Q: What does HSE06 with independent particles, at 1550 nm give for MoTe2 [P63/mmc] (wavelength: 1550)?
A: The refractive index at 1550 nm, if that lies below the direct gap, on HSE06's bands is 4.07 and the birefringence at 1550 nm, if that lies below the direct gap, on HSE06's bands is 0.514.